Computed values

According to PBE0-D3(BJ)/SMD//B3LYP-D4 with 12 explicit outer waters, the cathodic half-reaction [Ni(NH3)4(H2O)2]³⁺ + e⁻ → [Ni(NH3)4(H2O)2]²⁺ in aqueous medium (remark: the method's mean absolute error on like measurements is 0.19 V) has a standard reduction potential vs SHE of 1.67 V.

At the PBE0-D3(BJ)/SMD//B3LYP-D4 with 12 explicit outer waters level, the [TiCl4(H2O)2]/[TiCl4(H2O)2]⁻ redox pair in water (remark: the method's mean absolute error on like measurements is 0.19 V) shows a standard reduction potential vs SHE of 0.46 V.

According to r2SCAN-D4/SMD//B3LYP-D4 with 12 explicit outer waters, the aqueous half-reaction [Ce(C6H5O7)(H2O)5]⁺ + H2O + e⁻ ⇌ [Ce(C6H5O7)(H2O)6] (ligand, in any protonation state: citrate) (remark: the method's mean absolute error on like measurements is 0.30 V; Ce's f orbital was held fixed, which can move it by several kJ/mol) has a standard reduction potential vs SHE of 0.40 V.

At the r2SCAN-D4/SMD//B3LYP-D4 with no outer waters level, the aqueous reduction [TiF(OH)3(H2O)2] + H⁺ + e⁻ → [TiF(OH)2(H2O)3] (remark: the same calculation in ωB97M-V/SMD missed its lab check; the method's mean absolute error on like measurements is 0.26 V) shows a standard reduction potential vs SHE of -0.96 V.